| Compound | Space group | System | Theory | Remark | Result |
|---|---|---|---|---|---|
| InSiS3 | P-31m | - | rVV10 | - | formation energy from the elements -0.68 eV/atom |
| La2MoWN6 | Pm | - | SevenNet-l3i5 (machine-learned potential) | doubtful | formation energy from the elements -1.01 eV/atom |
| Y2In2SeS5 | Cm | - | r2SCAN+D3(BJ) | - | reciprocal of the direction-averaged inverse hole effective mass 0.841 m0; highest Γ-point phonon frequency of the simulation cell 372.1 1/cm; mixing energy relative to YInSe3 and YInS3 in the P3m1 structure 15.66 meV per atom |
| TlCdPCl6 | P312 | - | GW (G₀W₀@PBEsol) | - | calculated minimum direct band gap 4.161 eV |
| Pb2Cd3STe4 | R3m | - | PET-OMAD-S (machine-learned potential) | - | formation energy from the elements -0.30 eV/atom |
| KNa4CuO2Se | P4/mmm | -3% uniaxial strain along [001] | r2SCAN | - | lattice constant a 4.652 Å; lattice parameter c 8.451 Å; crystal density 2.774 g/cm^3; average distance from each atom to its closest neighbor 2.256 Å; smallest first-neighbour distance of copper 1.762 Å; longest Cu–neighbour distance in the first coordination sphere 1.762 Å |
| RbKCaH4 | I4mm | +5.4% shear strain between [001] and [100] | HSE06 | - | calculated energy gap 4.35 eV |
| ScAuO3 | Cmmm | - | r2SCANh | - | calculated energy gap 1.75 eV |
| YRhBC | P4/nmm | - | PET-OMat-S (machine-learned potential) | - | lowest q = 0 optical phonon frequency ν_opt (minus sign if imaginary) 93.49 1/cm |
| Gd2MnNi2 | Immm | - | r2SCAN | - | near-Fermi-level density of states (DOS, window half-width ≈ 0.2 eV) 0.816 states/eV per atom; spin polarization P close to the Fermi level 28.63 %; arithmetic mean of the Voigt and Reuss shear moduli 19.44 GPa; Young's modulus (Voigt–Reuss–Hill average) 53.94 GPa; largest local magnetic moment (spin contribution) 7.404 μ_B; isotropic Poisson ratio (VRH) 0.387 |
| BiTeF | P63mc | - | SOGGA | - | formation energy from the elements -1.09 eV/atom |
| Hg2CdTe3 | Imm2 | on the lattice of Hg2ZnTe3 | PBEsol | - | calculated energy gap 0.00 eV |